Calculated properties

Formula & Symmetry & Functional & Remark & Result \\
\hline
FrLuSe2 & R-3m & SCAN+rVV10 & - & hole effective mass (harmonic mean over directions) 0.421 m_0 \\
Na2CdSiSe4 & I-4 & r2SCAN-L & - & hole effective mass (harmonic mean over directions) 1.119 m_0 \\
Sc2InYN4 & P2/m & GGA-PBEsol & - & hole effective mass (harmonic mean over directions) 0.400 m_0; Hill shear modulus 125.5 GPa; modulus of elasticity (Hill average) 308.5 GPa; polycrystalline Poisson's ratio ν (Hill average) 0.229; polycrystalline longitudinal sound velocity 7.782 km s⁻¹ \\
Sr2CdPSb & Cmc21 & r2SCAN meta-GGA & - & hole effective mass (harmonic mean over directions) 0.381 m_0 \\
Cs3NbO2S2 & Imm2 & GGA-PBEsol & doubtful & hole effective mass (harmonic mean over directions) 2.838 m_0 \\
BeCd3Te2Se2 & Cmm2 & WC & doubtful & hole effective mass (harmonic mean over directions) 0.560 m_0 \\
ordered Mg0.2Cd0.8S0.4Se0.6 & R3m & DFT-LDA & - & hole effective mass (harmonic mean over directions) 0.219 m_0 \\
FrAlTe2 & P63/mmc & GGA-PBEsol & - & hole effective mass (harmonic mean over directions) 0.418 m_0; Hill shear modulus 17.16 GPa; modulus of elasticity (Hill average) 44.02 GPa; elastic stiffness constant C11 54.80 GPa; elastic stiffness constant C12 24.64 GPa \\
ordered PbS0.8Te0.2 & P3m1 & DFT-LDA & - & hole effective mass (harmonic mean over directions) 0.613 m_0 \\
LaFBrI & R3m & BEEF-vdW & doubtful & hole effective mass (harmonic mean over directions) 1.022 m_0 \\
MgCd2SSe2 & P3m1 & LAK & - & hole effective mass (harmonic mean over directions) 0.643 m_0 \\
InAuZrCl6 & P3m1 & GGA-PBEsol & doubtful & hole effective mass (harmonic mean over directions) 0.941 m_0 \\
Cs3Ag3Sb2 & R-3m & MVS & - & hole effective mass (harmonic mean over directions) 0.843 m_0 \\
Ca2ZnO3 & P-3m1 & r2SCAN+D4 & - & hole effective mass (harmonic mean over directions) 0.922 m_0 \\
Cs2TlCl5 & I4mm & r2SCAN+D4 & - & hole effective mass (harmonic mean over directions) 2.226 m_0 \\
ordered Sr0.5Ca0.5Se2 & P2/c & r2SCAN meta-GGA & - & hole effective mass (harmonic mean over directions) 0.538 m_0 \\